[r²SCAN on HSE06 geometries] diamond cubic Si, Zn(Si)–Cu(i), charge 0, spin 1/2, about Cs symmetry, nucleus: Zn with 4 Si at 2.27 to 2.55 Å and 1 Cu at 2.32 Å, part of the defect, 2.55 Å from the atom with the most spin (remark: the isotropic part lacks core polarization): isotropic part of the zinc-67 hyperfine coupling = -3.47 MHz, axial component (A∥ − A_iso)/2 of the ⁶⁷Zn hyperfine tensor = 6.28 MHz
[r²SCAN on HSE06 geometries] wurtzite ZnO [P6_3mc], point defect Sb(Zn), charge +2, spin 1/2, about C3v symmetry, nucleus: Zn with 4 O at 1.93 to 2.09 Å, 3.35 Å from the atom with the most spin, mean of 3 alike (remark: this charge is never the stable one; the isotropic part lacks core polarization): isotropic part of the zinc-67 hyperfine coupling = 0.81 MHz, axial component (A∥ − A_iso)/2 of the ⁶⁷Zn hyperfine tensor = 0.34 MHz
[DD-PBE0 on HSE06 geometries] InGaZnO4 [P2/m], Zn(Ga)–Zn(Ga), Ga and Zn ordered in rows, charge 0, spin 1, about C2h symmetry, nucleus: Zn with 4 O at 1.93 to 2.01 Å, part of the defect, 2.01 Å from the atom with the most spin, mean of 2 alike (remark: the isotropic part lacks core polarization): isotropic part of the zinc-67 hyperfine coupling = -20.1 MHz, axial component (A∥ − A_iso)/2 of the ⁶⁷Zn hyperfine tensor = 1.95 MHz
[r²SCAN on HSE06 geometries] 4H-SiC, point defect Zn(Si), 4H polytype, charge 0, spin 1, on the hexagonal site of Si, about Cs symmetry, nucleus: Zn with 4 C at 1.96 to 2.12 Å, part of the defect, 2.12 Å from the atom with the most spin (remark: the isotropic part lacks core polarization): isotropic part of the zinc-67 hyperfine coupling = -35.4 MHz, axial component (A∥ − A_iso)/2 of the ⁶⁷Zn hyperfine tensor = -5.47 MHz